According to LAK, AlSbO<sub>3</sub> (R3m, rhombohedral) has a formation energy per atom of -2.31 eV/atom.
At the WC level, RuIr<sub>2</sub>Ba (R3m, rhombohedral) (remark: doubtful: it includes the strain energy of another functional's geometry) shows a formation energy per atom of 0.18 eV/atom.
According to DFT (r2SCAN), Cd3ZnTe3S (Pmm2) has an average electron effective mass of 0.11 m0.
According to HLE17, BiIn<sub>2</sub>YSeS<sub>3</sub> (Pm, monoclinic) has a directional harmonic mean hole mass ⟨1/m<sub>h</sub>*⟩⁻¹ of 0.608 m0.